First-principles data

| crystal | system | method | remark | isotropic ¹¹B hyperfine coupling constant [MHz] | axial part b of the boron-11 hyperfine tensor (where A∥ = a + 2b) [MHz] |
|---|---|---|---|---|---|
| c-boron nitride | B_N, charge -1, spin 1/2, about C3v symmetry, nucleus: B with 3 N at 1.55 Å and 1 B at 1.73 Å, 1.73 Å from the atom with the most spin | r2SCAN on HSE06 geometries | in a test radical the isotropic part was over 25% off the all-electron value | 192 | 30.4 |